LDA predicts that a neutral S-on-Se antisite (site 1 of 4) in Hf2TiS2Se4 (P3m1) (36-atom cell, from the pure elements) (remark: doubtful: it includes the strain energy of another functional's geometry) has an E$_f$ of -0.54 eV. r²SCAN predicts that a substitutional As impurity at the S site (As$_\text{S}$) (site 3 of 3) in CuLa$_3$S$_7$Si (P6$_3$) (1 in 28) has an energy of substitution of 2.82 eV. PET-MAD-S 1.6 (machine-learned potential) gives Hf8Zr3TiN4 (C2/m) a polycrystalline transverse sound velocity of 2.471 km/s and a θ$_D$ from the mean sound velocity of 317.7 K. HSE12 gives a (101) film of Ag2Cu3 (about 8 Å thick, with Ti for the outermost Ag) (remark: doubtful) an E$_{vac}$ − E$_F$ of 4.12 eV.